Simulation summary

crystal  space group  functional  mean atomic volume [Å³/atom]
orthorhombic SrHf<sub>2</sub>O<sub>4</sub>F<sub>2</sub>  Pbcn, no. 60  r2SCAN+rVV10  12.6